DFT results

We ran r2SCAN meta-GGA on PbSi7 in Amm2, orthorhombic and found that its volume per atom is 22.1 Å^3/atom.
We ran DFT (PBEsol) on AuCr4InTe8 in F-43m, cubic and found that its volume per atom is 26.5 Å^3/atom.
We ran rev-vdW-DF2 on MgSn2O3 in P4mm and found that its volume per atom is 18.0 Å^3/atom.
We ran PET-OMat-S (machine-learned potential) on Nb3Ir3SnGeSi2 in Pm and found that its volume per atom is 17.6 Å^3/atom.
When CGeSiSn in Cm, monoclinic ((001) in-plane biaxial strain of +1.5%) is calculated with r2SCAN meta-GGA, the volume per atom is 18.7 Å^3/atom.
When AlAsNi2 in Pmc21, orthorhombic is calculated with DFT (PBE), the volume per atom is 13.6 Å^3/atom.
When HfZrN2 in P4/mmm is calculated with DFT (PBE), the volume per atom is 11.8 Å^3/atom.
We ran PET-MAD-S 1.6 (machine-learned potential) on N4Nb2TaTi in P3m1, trigonal ((0001) in-plane biaxial strain of -1.5%) and found that its volume per atom is 10.1 Å^3/atom.
We ran DFT (PBE) on YNi4Al8 in I4/mmm and found that its volume per atom is 14.5 Å^3/atom.
When C2RuTa3 in P63/mmc, hexagonal is calculated with AM05, the volume per atom is 12.7 Å^3/atom.
When ZrSnSe4 in P2/m is calculated with PBE+D3(BJ), the volume per atom is 25.2 Å^3/atom.
We ran CHGNet 0.3.0 (machine-learned potential) on CuF4Tl in Cmmm, orthorhombic (at a pressure of 1 GPa) (remark: doubtful: it relaxed to a cell whose proportions differ from the given one's by over 8%) and found that its volume per atom is 15.0 Å^3/atom.